DFT results

(10-1)-oriented AsGeMo surface (C2/m) by r2SCAN => work function φ 4.69 eV
(116)-oriented chalcopyrite CdGeP₂ surface (I-42d) by r2SCAN+rVV10 => surface formation energy 0.92 J/m²
(100)-oriented AuSi surface (Cmcm) by PBEsol => work function φ 4.66 eV
MgO₆SiTe (P-31c) by r2SCAN => formation energy -2.16 eV atom⁻¹
high-temperature BaGeO₃ by harmonic phonons in HSE06 (as a correction to r2SCAN's) => average phonon frequency (HSE06) 334 1/cm, HSE06 zero-point energy 62.1 meV/atom, wavenumber of the softest cell-doubling phonon with the HSE06 hybrid functional (negative when imaginary) 25 1/cm, maximum phonon frequency (HSE06) 847 1/cm, 1D u_rms (Ba, 0 K, HSE06) 0.0403 angstrom, ⟨F⟩_Ba (HSE06) 81.2 N/m
(211)-oriented Heusler GaNbNi₂ surface (Fm-3m), no spin by r2SCAN => work function φ 4.37 eV
CrFeO₄Zn spinel (Imma) by r2SCAN, at 300 K with vibrations => V(300 K) from r2SCAN with phonon contributions 10.57 Å³ per atom
InN₂Sc (Pna2₁) by an independent-particle absorption spectrum (r2SCAN, shifted to HSE06's gap) => theoretical absorption onset relative to the band gap 0.46 eV, birefringence at 589 nm 0.049, refractive index n (λ = 589 nm) 2.49